Computed values

- bare, unpassivated (0001) surface of the α polymorph of Al2O3, surface Al atom (bonded to 3 O, and to C of the adsorbate; 0.7 Å above the adsorbate-free surface's top heavy atom) beside reacted SiHMe3 (split into C2H7Si (on Al and O) and CH3 (on Al)), coverage 0.73 per nm²: PBEsol ΔSCF on r²SCAN+rVV10 geometries (remark: its lab check passed, but had no case like this; its calibration, in a metal, may not carry over; other products may be lower) core-level Al 2p3/2 binding energy (from the vacuum level of the adsorbate-free surface, calibrated to one measured line) 77.92 eV